Simulation summary

Crystal	System	Functional	Remark	E_seg vs. substitutional solute in bulk Ru (E_seg < 0: segregation favored) [eV]
Ag solute at the Σ7(21-30)[0001] STGB in hcp Ru	substituted for Ru where the boundary is most open, one solute atom per 0.61 nm² of grain boundary	r²SCAN	this method missed its lab check	-1.53